{"formula": "amorphous In-Ga-Zn-O (In:Ga:Zn = 1:3:2)", "case": "nearest metal to an H on metal at an O vacancy holding one H (charge -1; with two electrons trapped on metals)", "xc": "HSE06 ΔSCF on r2SCAN geometries", "remark": "not checked against measurements; a learned potential made the glass; some sites may ionize in a larger cell; some sites aren't minima in HSE06; some sites include a lasting rearrangement of the glass; most sites are probably less stable than at charge +1", "scatter (1σ) of the core-level Zn 2p binding-energy shift (over 9 sites where that is Zn) [eV]": 0.26}
{"formula": "amorphous In-Ga-Zn-O (In:Ga:Zn = 1:1:2)", "case": "metal with a share of the trapped electrons at interstitial H (charge -1; with two electrons trapped on metals)", "xc": "HSE06 ΔSCF on r2SCAN geometries", "remark": "not checked against measurements; a learned potential made the glass; some sites may ionize in a larger cell; most sites include a lasting rearrangement of the glass; most sites are probably less stable than at charge +1", "scatter (1σ) of the core-level Zn 2p binding-energy shift (over 11 sites where that is Zn) [eV]": 0.32}
{"formula": "amorphous In-Ga-Zn-O (In:Ga:Zn = 1:2:1)", "case": "metal with a share of the trapped electrons at an O vacancy holding one H (charge -1; with two electrons trapped on metals)", "xc": "r2SCAN ΔSCF", "remark": "not checked against measurements; a learned potential made the glass; some sites may ionize in a larger cell; most sites are probably less stable than at charge +1", "scatter (1σ) of the core-level Zn 2p binding-energy shift (over 7 sites where that is Zn) [eV]": 0.21}